DFT results

crystal & symmetry & functional & remark & result & experiment \\
\hline
CoNb$_2$O$_6$ & P4$_2$/mnm, No. 136 & HSE06 hybrid DFT & - & density 5.524 g/cm³; mean distance to the nearest neighbour 1.981 Å; lattice constant a 4.747 Å; lattice constant c 9.093 Å; mean distance from the Co site to its 6 nearest neighbours 2.110 Å & CoNb2O6 (Pbcn): density = 5.56 g/cm³ \\
HfSiC$_2$ & Pmm2, No. 25 & r2SCAN meta-GGA & - & density 7.713 g/cm³; mean distance to the nearest neighbour 1.834 Å; lattice constant a 2.652 Å; lattice constant b 3.077 Å; lattice constant c 6.084 Å; mean distance from the Hf site to its 2 nearest neighbours 2.263 Å & - \\
V8Cd & I4/mmm & r2SCAN meta-GGA & - & density 6.806 g/cm³; mean distance to the nearest neighbour 2.521 Å; lattice constant a 9.072 Å; lattice constant c 3.083 Å; mean distance from the Cd site to its 14 nearest neighbours 2.894 Å & - \\
IrCuCdGa & I$\bar{4}$m2, No. 119 & r2SCAN meta-GGA & doubtful & density 12.16 g/cm³ & - \\
AgBi$_2$ & P$\bar{3}$m1, No. 164 & DFT (PBEsol) & - & density 10.62 g/cm³; mean distance to the nearest neighbour 2.889 Å; lattice constant a 4.402 Å; lattice constant c 4.900 Å; mean distance from the Ag site to its 6 nearest neighbours 2.889 Å & - \\
V2GaO6 & C2/m & r2SCAN meta-GGA & - & density 4.692 g/cm³; mean distance to the nearest neighbour 1.783 Å; lattice constant a 9.319 Å; lattice constant b 3.490 Å; lattice constant c 6.400 Å; β of the conventional cell 114.5 ° & - \\
ZnGaSnAs$_3$ & Imm2, No. 44 & r2SCAN meta-GGA & - & density 5.401 g/cm³; mean distance to the nearest neighbour 2.486 Å; lattice constant a 4.103 Å; lattice constant b 4.129 Å; lattice constant c 17.37 Å; mean distance from the As site to its 4 nearest neighbours 2.518 Å & - \\
VW3N5 & Cm & r2SCAN meta-GGA & - & density 11.89 g/cm³; mean distance to the nearest neighbour 2.028 Å; lattice constant a 9.483 Å; lattice constant b 4.062 Å; lattice constant c 6.518 Å; β of the conventional cell 131.6 ° & - \\
Ag$_2$Cu$_3$In$_5$ & P3m1, No. 156 & DFT (PBEsol) & - & density 8.540 g/cm³; mean distance to the nearest neighbour 2.755 Å; lattice constant a 3.154 Å; lattice constant c 22.12 Å; mean distance from the Ag site to its 6 nearest neighbours 2.941 Å & - \\
TaFe$_6$In & P4/mmm, No. 123 & DFT (PBEsol) & - & density 10.29 g/cm³; mean distance to the nearest neighbour 2.562 Å; lattice constant a 3.623 Å; lattice constant c 7.759 Å; mean distance from the In site to its 12 nearest neighbours 2.622 Å & - \\
Cu$_3$AsSeS$_3$ & Aem2, No. 39 & r2SCAN meta-GGA & - & density 4.844 g/cm³; mean distance to the nearest neighbour 2.278 Å; lattice constant a 7.578 Å; lattice constant b 7.503 Å; lattice constant c 10.63 Å & - \\
In$_3$GaP$_3$As & Amm2, No. 38 & r2SCAN meta-GGA & - & density 4.839 g/cm³; mean distance to the nearest neighbour 2.493 Å; lattice constant a 4.129 Å; lattice constant b 8.266 Å; lattice constant c 11.70 Å; mean distance from the Ga site to its 4 nearest neighbours 2.442 Å & - \\
SrAgAs & P$\bar{6}$m2, No. 187 & r2SCAN meta-GGA & - & density 5.908 g/cm³; mean distance to the nearest neighbour 2.857 Å; lattice constant a 4.491 Å; lattice constant c 4.351 Å; mean distance from the Ag site to its 3 nearest neighbours 2.593 Å & - \\
Ga$_5$AlN$_3$As$_3$ & P3m1, No. 156 & r2SCAN meta-GGA & - & density 5.388 g/cm³; mean distance to the nearest neighbour 2.107 Å; lattice constant a 3.584 Å; lattice constant c 17.80 Å; mean distance from the N site to its 4 nearest neighbours 2.083 Å & - \\
BeCu$_2$SiSe$_4$ & Pmm2, No. 25 & r2SCAN meta-GGA & - & density 5.024 g/cm³; mean distance to the nearest neighbour 2.296 Å & - \\
ZrHfCu & I4mm, No. 107 & r2SCAN meta-GGA & - & density 9.767 g/cm³; mean distance to the nearest neighbour 2.822 Å; lattice constant a 3.180 Å; lattice constant c 11.21 Å; shortest distance from Cu to another atom 2.780 Å & - \\
Al4N3P & Cm & r2SCAN meta-GGA & - & density 2.990 g/cm³; mean distance to the nearest neighbour 1.956 Å; lattice constant a 12.06 Å; lattice constant b 3.290 Å; lattice constant c 5.699 Å; β of the conventional cell 117.3 ° & - \\
Ga$_7$As$_6$Sb & R3m, No. 160 & r2SCAN meta-GGA & - & density 5.317 g/cm³; mean distance to the nearest neighbour 2.464 Å; lattice constant a 4.058 Å; lattice constant c 69.61 Å; mean distance from the As site to its 4 nearest neighbours 2.471 Å & - \\
WSeTe & P63mc & r2SCAN+D3(BJ) & - & density 9.465 g/cm³; mean distance to the nearest neighbour 2.601 Å; lattice constant a 3.414 Å; lattice constant c 13.57 Å; mean distance from the W site to its 6 nearest neighbours 2.628 Å & - \\
Ti$_3$Ni$_4$ & I4/mmm, No. 139 & r2SCAN meta-GGA & - & density 6.922 g/cm³; mean distance to the nearest neighbour 2.495 Å; lattice constant a 3.080 Å; lattice constant c 19.13 Å; mean distance from the Ni site to its first shell of neighbours 2.643 Å & - \\
Au$_2$CoGeS$_4$ & Pmn2$_1$, No. 31 & r2SCAN meta-GGA & not the ground state & density 6.399 g/cm³; mean distance to the nearest neighbour 2.271 Å; lattice constant a 7.462 Å; lattice constant b 7.032 Å; lattice constant c 6.466 Å; mean distance from the Co site to its 4 nearest neighbours 2.323 Å & - \\
CTe2 & Pa-3 & r2SCAN+rVV10 & - & density 7.225 g/cm³; mean distance to the nearest neighbour 2.571 Å; lattice constant a 6.263 Å; shortest distance from Te to another atom 2.571 Å & - \\
HfZrPtS$_3$Se$_3$ & Cm, No. 8 & r2SCAN+D3(BJ) & - & density 6.556 g/cm³; mean distance to the nearest neighbour 2.504 Å; lattice constant a 18.36 Å; lattice constant b 3.683 Å; lattice constant c 5.979 Å; β of the conventional cell 91.35 ° & - \\
VS$_2$ & Pa$\bar{3}$, No. 205 & r2SCAN+D3(BJ) & - & density 3.792 g/cm³; mean distance to the nearest neighbour 2.243 Å; lattice constant a 5.863 Å; shortest distance from V to another atom 2.475 Å & - \\